DFT results

* amorphous SiO$_{2}$ slab bearing 4.1 OH per square nanometer of surface, band of the bend of OH bonded to Si (one mode per cell) at the reacting site after the step O-H* + O-SiMe2(NMe2)* → (O)2SiMe2* + HNMe2 (earlier: SiMe2(NMe2)2 binds at O-H and loses NMe2 as HNMe2), slab model with a cell area of 1.5 nm²: r2SCAN+rVV10 (remark: such values missed their lab check in r2SCAN+rVV10; one small patch, and a learned potential made the glass; the product may have lower forms) wave number (harmonic) 849 1/cm